DFT results

an O dangling bond (backed by three Hf) near the interface of amorphous HfO2 on monolayer MoS2, 1.4 Å into the amorphous HfO2 from interface 2, total charge 0, reaction: O-H + H′2 → O-H′ + HH′ / RPBE + transition-state theory with a kT/h prefactor (remark: one path at one site in one model; more than one step, with one saddle converged; not checked against measurements) / base-10 logarithm of the zero-point-corrected forward rate in s⁻¹ at 125 °C: 1.3 / base-10 logarithm of the zero-point-corrected forward rate in s⁻¹ at 400 °C: 6.3 / log10 of the reverse-reaction rate per second with zero-point vibrational energy correction, 125 °C: 1.3 / log10 of the reverse-reaction rate per second with zero-point vibrational energy correction, 400 °C: 6.3
low-cristobalite SiO₂(101) (single-silanol coverage: 4.9 nm⁻²), band of the O-H stretch of hydrogen-bonded OH bonded to Si (the higher in wavenumber of 2 such; one mode per cell) at the reacting site after the step O-H* + SiMe3(OMe) → O-SiMe2(OMe)* + CH4, computational cell 1.6 nm² in area / GGA-PBEsol (remark: such values missed their lab check in r2SCAN+rVV10; the product may have lower forms) / vibrational frequency in the harmonic approximation: 3406 cm-1
single interstitial Zr atom in a-Ru₃₇Ta₃₇N₂₆, optimized from starting points in the largest free-volume pockets, avg. over sites / PBEsol on r2SCAN geometries (remark: the same calculation in r2SCAN missed its lab check; a learned potential made the glass; single hops understate the barrier to diffusion) / minimum migration energy for one hop: 1.98 eV / solution energy at the saddle point of the lowest-barrier hop, relative to bulk Zr: 1.08 eV
zincblende aluminum arsenide, Se at the As position (Se(As)), most stable geometry for each charge state / HSE06 hybrid DFT (remark: not checked against measurements) / relaxation volume for q = +1, EF at the VBM: 0.9 Å³ / relaxation volume for q = +1, EF at the CBM: -2.5 Å³ / linear strain dependence of the formation energy under in-plane biaxial tension on (001), defect charge +1, Fermi level pinned at the valence band edge: -4 meV/% / linear coefficient of E_f(ε) for uniaxial stress in the [110] direction, ε > 0 in tension, charge state +1, εF at the VBM: -2 meV/%
diffusion of the pair of substitutional S and a vacancy on Si sites along the coincidence interface of C54 TiSi2(001) with Ru(0001), matched at 1:3 surface cells, rotated by 29.9°, Ru strained by 2% and 1.4%, with a the shortest axis and c the longest / GGA-PBEsol (remark: the same calculation in r2SCAN missed its lab check; an idealized interface) / energy barrier to migration along [110]: 0.51 eV / in-plane migration barrier perpendicular to [110]: 0.51 eV / lowest activation energy for migration along the boundary minus that in the bulk: -0.48 eV / migration barrier in the easiest direction minus the bulk's, plus the segregation energy: -0.77 eV
Ru monomer at an A step (square microfacet) on Ru(0001), with Al at every third edge site / transition-state theory on RPBE with PBEsol's prefactor (remark: the same calculation in r2SCAN+rVV10 missed its lab check on barriers; the added element's arrangement is assumed; the prefactor is assumed, and may be tenfold off) / kex,down per path (T = 25 °C): 11000 s⁻¹ / kex,down per path (T = 100 °C): 570000 s⁻¹ / kex,down per path (T = 250 °C): 5e+07 s⁻¹ / kex,down per path (T = 400 °C): 5.9e+08 s⁻¹
antipolar orthorhombic (Pbca) Hf0.5Zr0.5O2 with La on 6.25% of the cation sites and W on 3.12% of the cation sites, stress-free, one quasi-random Zr15Hf14La2WO64 cell / HSE06 on r2SCAN+rVV10 geometries (remark: not checked against measurements) / relative energy with respect to the ferroelectric Pca2_1 phase: -8.2 meV per formula unit
p(2×2) buckled-dimer reconstruction of clean Ge(100), band of the Ge-O stretch of O bonded to Ge and Mo (one mode per cell) at the reacting site after the step MoO2Cl2 → MoO2Cl* + Cl*, computational cell 1.3 nm² in area / rev-vdW-DF2 (remark: the product may have lower forms) / mean length of the bonds involved in the stretch: 1.927 Å
Cl-Si(100) surface (2×1, 1 Cl on each dimer atom), etch step FNO(g) → F (held as an anion, near the surface but with no covalent bond to it) + NO (near the surface, with no covalent bond to it), with none of the surface's bonds parted, where the NO is held as a cation (the first reaction of FNO near the Si-Si back bond of (*Si)2(*SiCl)SiCl), simulation box with 1.18 nm² in-plane area / RPBE//r2SCAN+rVV10 (remark: not checked against measurements) / adsorption energy E_ads before reaction (negative = exothermic): 0.60 eV / E_rxn (product minus isolated reactants): 0.56 eV
fluorinated monoclinic HfO2(-111), with 18.3 F per nm², ligand transfer F* + Al(C2H5)3 → C2H5* + AlF(C2H5)2, which hands C2H5 to a top Hf atom (originally bonded to 5 F and 3 O), 1.31 nm² cell / RPBE//r2SCAN+rVV10 (remark: not checked against measurements; the starting site has a lower form; the surface is metastable, as it has a lower form) / relative energy of the most stable bound configuration found, referenced to the separated reactants: -0.09 eV / reaction energy from the most strongly bound state found to the separated products: 0.49 eV
clean Cu(111), C atom (in C2H5; bonded to 2 H and C, and to 3 Cu of the surface) of the adsorbed product of the step ZnEt* → Zn* + Et* (earlier: ZnEt2 dissociates at its bond to Et), adsorbed at an areal density of 1.14/nm² / r2SCAN ΔSCF on r2SCAN+rVV10 geometries (remark: not checked against measurements; the product may have lower forms) / ΔBE (C 1s, adsorbate-free surface WF added) vs. C bonded to 3 H and C in DEZn gas: -1.83 eV / initial-state part of the C 1s shift (relative to C bonded to 3 H and C in gaseous ZnEt2, after adding the adsorbate-free surface's work function): 1.85 eV / final-state (screening) part of the C 1s shift (relative to C bonded to 3 H and C in gaseous ZnEt2, after adding the adsorbate-free surface's work function): -3.68 eV
aluminum nitride (AlN) (space group P6₃mc, hexagonal), (101̄0) cleavage through a layer of substitutional Si on N sites, wurtzite-type, 1 Si per 4 planar primitive cells (1.62 at./nm²), electrically neutral cell, fracture through the 1.79 Å gap between atomic planes, Al and N in the outermost layer of each face / PBEsol on rescaled r2SCAN geometries (remark: not checked against measurements; may depend on the slab's thickness) / change in relaxed cleavage energy per silicon atom (energy of segregation from the crystal to the cleaved surface, negative means embrittlement): -4.76 eV / relative shift of the relaxed separation work from the pure-crystal value: -26.2 % / energy per unit cross-sectional area to cleave into two relaxed surfaces: 3.46 J/m^2
bare Cu2O(111), surface Cu atom (bonded to O; 2.8 Å below the adsorbate-free surface's top heavy atom; one of 4 alike) beside reacted AlMe2Cl (split into CH3AlCl (on Cu and O) and CH3O (with O from the slab, with no bond to the surface)), coverage 0.81 per nm² / PBEsol ΔSCF on r2SCAN+rVV10 geometries (remark: its lab check passed, but had no case like this; another termination may be more stable; the surface is metastable, as it has a lower form; other products may be lower; less sure for a transition metal in a compound) / XPS chemical shift of Cu 2p3/2 from the substrate component: 0.15 eV
an extra Y atom in amorphous LaAlO3, mean over cells' lowest sites / DD-PBE0 on r2SCAN geometries (remark: not checked against measurements; a learned potential made the glass; charge or spin leaves the guest in some cells) / (+2/+3) charge transition level above the VBM: 4.55 eV
palladium silicide (Pd₂Si) (space group P6̄2m, hexagonal), Fe₂P prototype, [21̄1̄0] tensile loading, all other stresses zero / r2SCAN meta-GGA / length of the most stretched Pd–Si bond at 12.5% tensile strain: 2.952 Å / length of the most stretched Pd–Si bond at 13.8% tensile strain: 2.997 Å / length of the most stretched Pd–Si bond at 14.3% tensile strain: 3.018 Å / length of the most stretched Pd–Si bond at 15% tensile strain: 3.042 Å / length of the most stretched Pd–Si bond at 17.5% tensile strain: 3.151 Å
Cl-covered Au(100) at a coverage of 11.9 Cl atoms/nm², starting from the clean surface, periodic surface cell, 1.34 nm² in area / r2SCAN+rVV10 (remark: a rebuilt layer, which a real surface needn't reach; from a provisional projection) / average ICOHP per intact Au–Au back bond before the surface is modified, for a lifted surface Au that goes on to bind 2 added Cl: -0.83 eV / mean ICOHP of unbroken backbonds to Au after surface modification (lifted surface Au bound to 2 of the added Cl atoms): -0.20 eV
zirconium silicate (ZrSiO₄) (space group I4₁/amd, tetragonal), complex formed by Y at the Zr position and Y at the Zr position (Y(Zr)–Y(Zr)), charge -1, spin 1/2, about Cs symmetry, nucleus: Y with 8 O at 2.17 to 2.39 Å, part of the defect, 2.34 Å from the atom with the most spin / HSE06 hybrid DFT / Voronoi spin population of the atom: -0.004 electrons / atomic s spin population ρs (PAW sphere): -0.001 electrons / l = 1 component of the spin population in the atom's PAW sphere: -0.004 electrons / integrated d spin density inside the atomic PAW sphere: -0.006 electrons
the reaction Ti(N(CH3)2)2Cl2* → Ti(N(CH3)2)Cl2* + N(CH3)2* on Al-terminated γ-TiAl(110) precovered with 5.8 C2H5 per nm², 1.37 nm² cell / harmonic transition-state theory on RPBE//rev-vdW-DF2 (remark: the surface itself rearranges; may include the slab's own magnetism; the layer rearranges into a higher form than its reference, and a lower one may exist; may include a further rebuilding of the surface; only an estimate, as no saddle converged; may be too fast, as any rise to the separated fragments isn't counted) / log10 γ (reaction probability per gas-phase collision with the surface, no blocking by the layer, 300 °C): -49.5
zincblende Si₀.₅Ge₀.₅ (space group F4̄3m, cubic), S at the Si position (S(Si)), an ordered alloy, charge +1, spin 1/2, about Td symmetry, nucleus: Ge with 4 Si at 2.40 Å, 6.69 Å from the atom with the most spin, mean of 12 alike / DD-PBE0 on HSE06 geometries / Voronoi spin population of the atom: 0.001 electrons
clean Si₀.₅Ge₀.₅(001)-(2×1) surface, pseudomorphically strained to Si (−2.0% strain), reaction S (adatom) + Si (top layer) → S (top layer) + Si (adatom) (an adatom's exchange into the top layer), slab model with a 2.36 nm² lateral cell / transition-state theory on rev-vdW-DF2//r2SCAN+rVV10 (remark: not checked against measurements; its electronic state is in doubt; one random arrangement of the alloy) / log10 of the rate coefficient for crossing the barrier, in s⁻¹, at 400 °C: 2.4 / log10 of the rate coefficient for crossing the barrier, in s⁻¹, at 600 °C: 4.9 / log10 of the rate coefficient for crossing the barrier, in s⁻¹, at 800 °C: 6.4 / log10 of the rate coefficient for crossing the barrier, in s⁻¹, at 1000 °C: 7.5
O-doped 2H-MoS₂ (P63/mmc, 6.25% of S sites substituted, 2.3×10²¹ cm⁻³), bulk layered host, neutral dopants in periodic supercell geometry, lattice parameters held at undoped r2SCAN+rVV10 values, site sym. 3m / r2SCAN+rVV10 (remark: not checked against measurements) / average bond length around O: 2.080 Å / displacement Δr of O relative to the host lattice site: 0.46 Å / average first-nearest-neighbor (1NN) distance at the host site prior to substitution: 2.405 Å
reaction Ru(Me-amd)2(CO)2* → Ru(Me-amd)2(CO)* + CO* on Al-terminated RuAl(100) precovered with 22.3 Ru per nm², 1.61 nm² cell, Me-amd: N,N'-dimethylacetamidinate / RPBE//rev-vdW-DF2 (remark: an adsorbed state may be short-lived; the program warned about an electronic state; the search may have missed a lower arrangement of the layer) / energy barrier for the surface reaction from the adsorbed initial state: 0.22 eV
BP (space group F-43m), cleavage on the (110) plane, cut between atomic planes 1.60 Å apart, with B and P outermost on both sides / r2SCAN meta-GGA (remark: on a k-mesh that may miss the band edges) / computed bandgap at a rigid opening displacement of 1.4 Å: 0.32 eV / computed bandgap at a rigid opening displacement of 1.9 Å: 0.29 eV / computed bandgap at a rigid opening displacement of 2.6 Å: 0.35 eV / computed bandgap at a rigid opening displacement of 3.6 Å: 0.34 eV
amorphous In-Ga oxide (In:Ga = 2:1), O atom (bonded to 2 In and 1 Ga; 3.84 Å from the defect) at an O vacancy (charge 0; the missing O was bonded to 2 In and 1 Ga; nearest metals In at 1.7 Å, In at 1.9 Å, Ga at 2.0 Å, In at 3.6 Å and In at 3.8 Å) / LAK on r2SCAN geometries (remark: such values missed their lab check; a learned potential made the glass) / C_Q (e²qQ/h) of ¹⁷O: 4.39 MHz